{"formula": "reaction Zn(hfac)* → Zn* + hfac* on Ru(0001)", "case": "hfac: hexafluoroacetylacetonate", "xc": "harmonic transition-state theory on RPBE//rev-vdW-DF2", "remark": "the saddle has no imaginary mode on a rigid slab; an earlier saddle may be higher", "log10 of the forward rate constant in s⁻¹ (200 °C)": 12.1, "log10 of the forward rate constant in s⁻¹ (300 °C)": 12.3, "log10 of the forward rate constant in s⁻¹ (400 °C)": 12.4, "log10 of the backward rate constant in s⁻¹ (300 °C, per site at unit coverages)": 10.7}
{"formula": "the reaction CH2CH(C)O* → CH2CHO* + C* on Mo(321)", "xc": "harmonic transition-state theory on rev-vdW-DF2", "remark": "this method missed its lab check on barriers", "log10 of the forward rate constant in s⁻¹ (200 °C)": 7.1, "log10 of the forward rate constant in s⁻¹ (300 °C)": 8.1, "log10 of the forward rate constant in s⁻¹ (400 °C)": 8.9, "log10 of the backward rate constant in s⁻¹ (300 °C, per site at unit coverages)": 6.5}
{"formula": "dissociation of adsorbed PH2 into adsorbed PH and H on Rh(111)", "xc": "harmonic transition-state theory on r2SCAN+rVV10//rev-vdW-DF2", "remark": "the same calculation in rev-vdW-DF2 missed its lab check on barriers; the saddle is mainly another motion than the bond's breaking; the slab's lower magnetic state isn't used", "log10 of the forward rate constant in s⁻¹ (200 °C)": 12.6, "log10 of the forward rate constant in s⁻¹ (300 °C)": 12.6, "log10 of the forward rate constant in s⁻¹ (400 °C)": 12.6, "log10 of the backward rate constant in s⁻¹ (300 °C, per site at unit coverages)": 5.3}